Calculated properties

r2SCAN on r2SCAN+rVV10 geometries gives a surface O atom (bonded to Si, and to Si of the adsorbate; 0.3 Å below the adsorbate-free surface's top heavy atom) beside the adsorbed product of the step O-Si(nPr)(OMe)2* + H2O → O-Si(OH)(OMe)2* + C3H8 (earlier: Si(nPr)(OMe)3 binds at O-H and loses OMe as MeOH) on (101) face of alpha-cristobalite SiO₂ carrying 4.9 hydroxyls per square nanometre as single silanols (coverage = 0.61/nm2) (remark: the product may have lower forms) a net Bader charge of the oxygen atom in the ground state of -1.63 e and a final-state Bader charge of O, including the core-hole charge of -0.91 e.

DFT-r2SCAN gives an Au-on-Hf substitution in baddeleyite-type hafnium(IV) oxide (in the q = -1 charge state) an average Bader charge of 2 O atoms 2.0 Å from the defect center (lower-valued of 2 types at that distance) of -1.18 e, an O Bader charge averaged over 2 atoms of the type with the higher signed value among 2 types 2.0 Å from the defect center of -1.11 e, an O Bader charge (one atom, 2.9 Å from the defect center) of -1.23 e, a 3-atom average of the O net atomic charge (Bader) at 3.0 Å from the defect center of -1.30 e, a Hf Bader charge (one atom, 3.0 Å from the defect center) of 2.64 e and an O Bader charge (one atom, 3.1 Å from the defect center) of -1.30 e.